DFT results

r²SCAN run on tetragonal Ca1 Ge1 Ir2 Si1 in I4mm, No. 107, -1% (100) biaxial strain finished: lattice constant c = 10.07 Å, ρ_calc = 10.24 g cm⁻³, nearest-neighbor distance averaged over all atoms = 2.536 Å, shortest center-to-vertex distance in the Si coordination polyhedron = 2.351 Å, longest Si bond length in the first coordination shell = 2.513 Å, (100) out-of-plane strain = 0.644 %
r²SCAN run on rhombohedral ordered CdS0.25Se0.5Te0.25 in R3m, No. 160, -2% (10-10) biaxial strain finished: lattice constant c = 41.98 Å, ρ_calc = 5.513 g cm⁻³, nearest-neighbor distance averaged over all atoms = 2.620 Å, shortest center-to-vertex distance in the Cd coordination polyhedron = 2.519 Å, longest Cd bond length in the first coordination shell = 2.804 Å, (10-10) out-of-plane strain = 2.165 %